Mo1 Nb1 Se5 (P2_1/m)
functional: rev-vdW-DF2
computed band gap: 0.00 eV